Relaxed structures from a DFT study of H at the Σ11 (332)[1-10] symmetric tilt grain boundary in fcc Cu

They can include metastable forms and reference structures, such as a clean host or a free molecule. Learned potentials proposed many of the starting structures, and made any amorphous part.

A slab (Cu248H), relaxed in r2SCAN with the first 40 atoms held:
249
Lattice="10.1135 0 0 5.0567 11.8591 0 0 0 36.2" pbc="T T F"
Cu 3.795 3.041 16.538
Cu 6.323 3.041 16.538
Cu 8.852 3.041 16.538
Cu 11.379 3.041 16.538
Cu 2.531 0.816 16.65
Cu 5.059 0.816 16.65
Cu 7.587 0.816 16.65
Cu 10.115 0.816 16.65
Cu 6.323 10.397 17.02
Cu 8.852 10.397 17.02
Cu 11.379 10.397 17.02
Cu 13.908 10.397 17.02
Cu 3.795 6.149 17.54
Cu 6.323 6.149 17.54
Cu 8.852 6.149 17.54
Cu 11.379 6.149 17.54
Cu 5.059 8.313 17.496
Cu 7.587 8.313 17.496
Cu 10.115 8.313 17.496
Cu 12.644 8.313 17.496
Cu 1.266 0.22 18.663
Cu 3.795 0.22 18.663
Cu 6.323 0.22 18.663
Cu 8.852 0.22 18.663
Cu 2.531 2.384 18.707
Cu 5.059 2.384 18.707
Cu 7.587 2.384 18.707
Cu 10.115 2.384 18.707
Cu 3.795 4.467 19.183
Cu 6.323 4.467 19.183
Cu 8.852 4.467 19.183
Cu 11.379 4.467 19.183
Cu 5.059 6.745 19.553
Cu 7.587 6.745 19.553
Cu 10.115 6.745 19.553
Cu 12.644 6.745 19.553
Cu 6.323 8.971 19.665
Cu 8.852 8.971 19.665
Cu 11.379 8.971 19.665
Cu 13.908 8.971 19.665
Cu 6.32 11.564 6.494
Cu 8.848 11.564 6.494
Cu 11.377 11.564 6.494
Cu 13.905 11.564 6.494
Cu 5.056 9.449 6.796
Cu 7.584 9.449 6.796
Cu 10.113 9.449 6.796
Cu 12.641 9.449 6.795
Cu 3.792 7.312 7.145
Cu 6.32 7.311 7.146
Cu 8.849 7.312 7.146
Cu 11.377 7.311 7.146
Cu 2.528 5.166 7.498
Cu 5.056 5.166 7.497
Cu 7.584 5.166 7.498
Cu 10.113 5.166 7.498
Cu 3.792 3.021 7.849
Cu 6.321 3.021 7.849
Cu 8.849 3.021 7.849
Cu 11.378 3.021 7.849
Cu 2.528 0.907 8.238
Cu 5.056 0.907 8.237
Cu 7.585 0.907 8.238
Cu 10.113 0.907 8.237
Cu 6.321 10.575 8.7
Cu 8.85 10.575 8.7
Cu 11.378 10.575 8.7
Cu 13.907 10.575 8.7
Cu 5.058 8.391 9.037
Cu 7.586 8.391 9.037
Cu 10.115 8.391 9.037
Cu 12.643 8.391 9.037
Cu 3.793 6.22 9.392
Cu 6.322 6.219 9.392
Cu 8.85 6.219 9.392
Cu 11.378 6.219 9.392
Cu 2.53 4.052 9.754
Cu 5.058 4.053 9.754
Cu 7.587 4.053 9.754
Cu 10.115 4.053 9.754
Cu 1.267 1.911 10.167
Cu 3.795 1.912 10.166
Cu 6.323 1.912 10.166
Cu 8.852 1.912 10.166
Cu 5.061 11.65 10.59
Cu 7.589 11.65 10.591
Cu 10.117 11.65 10.59
Cu 12.645 11.65 10.591
Cu 6.324 9.474 10.935
Cu 8.853 9.474 10.936
Cu 11.381 9.475 10.935
Cu 13.91 9.475 10.935
Cu 5.061 7.298 11.286
Cu 7.589 7.299 11.286
Cu 10.117 7.298 11.287
Cu 12.645 7.299 11.287
Cu 3.796 5.126 11.654
Cu 6.324 5.126 11.653
Cu 8.853 5.126 11.654
Cu 11.381 5.126 11.654
Cu 2.53 2.976 12.063
Cu 5.059 2.976 12.062
Cu 7.587 2.976 12.062
Cu 10.116 2.976 12.062
Cu 1.265 0.862 12.523
Cu 3.793 0.862 12.523
Cu 6.322 0.862 12.523
Cu 8.85 0.862 12.523
Cu 5.057 10.547 12.851
Cu 7.585 10.546 12.85
Cu 10.114 10.547 12.85
Cu 12.642 10.547 12.85
Cu 3.792 8.379 13.187
Cu 6.32 8.378 13.187
Cu 8.848 8.378 13.187
Cu 11.377 8.379 13.187
Cu 5.056 6.207 13.545
Cu 7.585 6.207 13.545
Cu 10.113 6.207 13.545
Cu 12.642 6.207 13.546
Cu 3.793 4.03 13.945
Cu 6.322 4.03 13.945
Cu 8.85 4.03 13.945
Cu 11.378 4.03 13.945
Cu 2.53 1.956 14.468
Cu 5.058 1.956 14.467
Cu 7.586 1.956 14.467
Cu 10.115 1.956 14.467
Cu 6.323 11.606 14.766
Cu 8.851 11.606 14.766
Cu 11.38 11.606 14.767
Cu 13.907 11.606 14.767
Cu 5.059 9.428 15.109
Cu 7.587 9.427 15.109
Cu 10.115 9.428 15.109
Cu 12.643 9.427 15.109
Cu 3.795 7.301 15.439
Cu 6.324 7.3 15.439
Cu 8.852 7.3 15.439
Cu 11.38 7.301 15.439
Cu 2.531 5.069 15.776
Cu 5.059 5.069 15.775
Cu 7.587 5.068 15.775
Cu 10.116 5.069 15.775
Cu 5.06 10.999 20.428
Cu 7.588 10.998 20.427
Cu 10.116 10.999 20.428
Cu 12.644 10.998 20.427
Cu 1.268 1.371 20.765
Cu 3.795 1.371 20.765
Cu 6.324 1.372 20.763
Cu 8.852 1.372 20.763
Cu 2.531 3.498 21.094
Cu 5.058 3.499 21.092
Cu 7.588 3.5 21.095
Cu 10.117 3.499 21.092
Cu 3.796 5.678 21.439
Cu 6.324 5.677 21.437
Cu 8.852 5.677 21.437
Cu 11.38 5.678 21.44
Cu 5.058 7.887 21.735
Cu 7.587 7.887 21.736
Cu 10.116 7.887 21.735
Cu 12.644 7.886 21.735
Cu 6.323 9.96 22.259
Cu 8.851 9.96 22.259
Cu 11.379 9.96 22.259
Cu 13.908 9.96 22.258
Cu 2.529 0.276 22.662
Cu 5.057 0.28 22.656
Cu 7.586 0.279 22.657
Cu 10.115 0.279 22.657
Cu 1.264 2.448 23.017
Cu 3.793 2.448 23.017
Cu 6.321 2.451 23.014
Cu 8.849 2.45 23.014
Cu 2.53 4.619 23.349
Cu 5.059 4.617 23.351
Cu 7.586 4.62 23.355
Cu 10.114 4.617 23.351
Cu 3.795 6.794 23.686
Cu 6.322 6.794 23.679
Cu 8.852 6.794 23.679
Cu 11.378 6.794 23.686
Cu 5.059 8.907 24.143
Cu 7.588 8.908 24.142
Cu 10.117 8.907 24.143
Cu 12.644 8.903 24.136
Cu 11.378 11.059 24.546
Cu 13.914 11.059 24.545
Cu 6.321 11.054 24.553
Cu 8.858 11.054 24.554
Cu 2.533 1.369 24.916
Cu 5.065 1.368 24.919
Cu 7.589 1.37 24.915
Cu 10.114 1.369 24.919
Cu 3.797 3.547 25.264
Cu 6.326 3.545 25.267
Cu 8.853 3.545 25.267
Cu 11.383 3.547 25.264
Cu 2.533 5.722 25.607
Cu 5.063 5.723 25.609
Cu 7.59 5.724 25.613
Cu 10.117 5.723 25.61
Cu 6.325 7.845 26.035
Cu 8.853 7.845 26.035
Cu 3.793 7.852 26.053
Cu 11.384 7.851 26.052
Cu 7.588 9.986 26.446
Cu 12.645 9.986 26.421
Cu 5.048 9.98 26.465
Cu 10.129 9.98 26.465
Cu 1.265 0.292 26.809
Cu 3.795 0.292 26.809
Cu 6.331 0.283 26.82
Cu 8.843 0.282 26.82
Cu 2.531 2.464 27.162
Cu 5.059 2.463 27.162
Cu 7.588 2.463 27.164
Cu 10.117 2.463 27.162
Cu 3.798 4.644 27.499
Cu 6.323 4.647 27.501
Cu 8.852 4.647 27.502
Cu 11.377 4.644 27.499
Cu 12.644 6.811 27.949
Cu 5.059 6.842 27.961
Cu 7.587 6.836 27.96
Cu 10.115 6.842 27.962
Cu 8.851 8.952 28.35
Cu 11.385 8.946 28.414
Cu 13.902 8.946 28.415
Cu 6.323 8.952 28.35
Cu 5.079 11.111 28.704
Cu 7.586 11.098 28.704
Cu 10.093 11.112 28.704
Cu 12.643 11.088 28.746
Cu 1.267 1.391 29.056
Cu 3.792 1.392 29.056
Cu 6.325 1.388 29.052
Cu 8.849 1.388 29.051
Cu 2.53 3.526 29.403
Cu 5.061 3.523 29.405
Cu 7.587 3.527 29.406
Cu 10.112 3.523 29.404
H 12.643 9.534 29.448
Cu 3.797 5.637 29.705
Cu 6.322 5.642 29.706
Cu 8.851 5.642 29.707
Cu 11.377 5.637 29.705
